- Cr3Si-type Nb3Si, r2SCAN structure: HSE06 + Boltzmann transport with a constant relaxation time (remark: the same calculation in r2SCAN missed its lab check on Hall coefficients for a constant mean free path; the lattice has imaginary phonons at 295 K in one or more functionals) ordinary weak-field Hall coefficient at 295 K (negative if electron-like) 0.886 ×10⁻¹⁰ m³/C
- OH/H-terminated Si(100)-(2×1) (one of each per dimer, all OH on the same side of the dimer row), surface O atom (bonded to H, and to Al of the adsorbate; 0.4 Å below the adsorbate-free surface's top heavy atom) beside reacted AlMe3 (split into C2H7AlO (with OH from the slab, on O) and CH3 (on Si)), coverage 0.85 per nm²: r2SCAN on r2SCAN+rVV10 geometries (remark: other products may be lower) Bader charge of O (ground state) -1.44 e, Bader charge of O (with the core hole, counting its charge) -1.05 e
- amorphous InGaZnO4 film surface with an areal OH density of 6.9/nm², reaction O-H* + HfCl4 → O-HfCl3* + HCl, 1.16 nm² cell: r2SCAN+rVV10 (remark: one patch of a glass that a learned potential made; the slab has a lower form) Bader charge of the reacting O atom at the transition state -1.28 e, Bader charge of the reacting H atom at the transition state 0.57 e, Bader charge of the reacting Hf atom at the transition state 2.56 e, Bader charge of the reacting Cl atom at the transition state -0.69 e
- pseudomorphically strained Cu thin film on an adsorbate-free cubic TaN(100) substrate: RPBE (remark: the same calculation in r2SCAN+rVV10 missed its lab check on wetting; includes a change of the substrate itself; a form with a torn or sheared substrate is lower; a soft, vacancy-free slab, unlike the real crystal; the slab's layers can slide, which moves energies by 0.2 eV) energy per atom to add monolayer 3 from the unstrained bulk metal -0.05 eV